DFT results

r2SCAN+rVV10 gives a polar Pca2_1 Hf0.5Zr0.5O2(001) slab between the N faces of two TiN(111) electrodes shorted together (8 cation planes thick, ordered alloy, rock-salt TiN strained to fit the film, abrupt single-domain model, polarization counted from cubic fluorite, with 1 O removed for each outermost cation at its top interface, polarized toward the top interface, at the interface that the polarization points toward) (remark: not checked against measurements; an electrode reconstructed; the film reconstructed here) a surface density of contacts between the film's Zr and the electrode's N of 11.4 per nm², a d_min(Zr_film–N_electrode) of 2.05 angstrom, a mean separation of film Zr and electrode N atoms in contact across the interface of 2.20 angstrom, a surface density of contacts between the film's Hf and the electrode's N of 11.4 per nm², a d_min(Hf_film–N_electrode) of 2.05 angstrom and a mean separation of film Hf and electrode N atoms in contact across the interface of 2.20 angstrom.